First-principles data

nickel oxide (space group R-3m)
functional: MS0
largest local magnetic moment (spin contribution): 1.600 μB
measured: ordered moment = 2 μB (rhombohedral, for Ni, neutron diffraction)

barium arsenide (space group P-3m1)
functional: PET-MAD-S 1.6 (machine-learned potential)
mean atomic volume: 38.3 Å3/atom